DFT (PBEsol) gives AlSc3N4 in Cmmm, no. 65 (+1.6% biaxial strain in the (001) plane, other dimensions held) (remark: without LO-TO splitting) an ω_max(Γ) of 667 1/cm.
r2SCAN meta-GGA gives Al2CoIr in P4/mmm, no. 123 a magnetic moment per atom of 0.10 μ_B/atom.
DFT (PBEsol) gives ZrPb2GeO6 in Amm2, no. 38 a longest center-to-vertex distance in the Pb coordination polyhedron of 2.657 Å.
PBE+D3 gives hexagonal CdTe a K0 of 39 GPa. When CdTe (F-43m) is measured, the bulk modulus is 42.1 GPa.
revPBE gives B2 RuAl in Pm-3m, no. 221 a density of electronic states g(E) within roughly 0.2 eV on either side of the Fermi level of 0.831 states/eV per atom and a mean magnitude of the group velocity on the Fermi surface of 5.335 10⁵ m/s.
DFT (PBEsol) gives NbW2HfO8 in P2/m, no. 10 an average nearest-neighbor distance at the 6-coordinate Nb site of 2.077 Å.
DFT (PBE) gives Si2CSn in Pmm2 (at 10 GPa) a volume of 16.4 Å³/atom.
optB88-vdW gives Sn3MgO4 in P4mm, no. 99 a formation energy from the elements of -1.72 eV per atom.
DFT (PBEsol) predicts that La2LuScO6 in P-6m2 has a lowest optical phonon frequency at Γ (imaginary shown as negative) of 69.01 1/cm, a relative permittivity εr (electronic contribution, averaged over directions) of 4.347, a directionally averaged long-wavelength refractive index of 2.085 and a birefringence (ne − no) of 0.008.
HSE06 hybrid DFT predicts that GaN in Fm-3m, no. 225 (on the lattice of AlN) has a theoretical direct gap Eg,dir of 6.213 eV. When unstrained GaN (P63mc) is measured, the band gap is 3.42 eV (direct).
MACE-MPA-0 (machine-learned potential) gives Al2CuO4 in Fd-3m, no. 227 (on the lattice of CuGa2O4) a G_Hill of 60.48 GPa, a Young's modulus (Voigt–Reuss–Hill average) of 152.7 GPa, a second-order elastic constant C11 of 164.9 GPa, a second-order elastic constant C12 of 78.26 GPa, a second-order elastic constant C44 of 75.61 GPa and a Hill-averaged Poisson ratio of 0.263.
PET-MAD-S 1.6 (machine-learned potential) predicts that Cd6S3SeTe2 in P3m1, no. 156 has a G_Hill of 15.14 GPa, a Young's modulus (Voigt–Reuss–Hill average) of 41.16 GPa, a second-order elastic constant C11 of 70.58 GPa, a second-order elastic constant C12 of 39.42 GPa, a second-order elastic constant C13 of 35.52 GPa and a second-order elastic constant C33 of 77.76 GPa.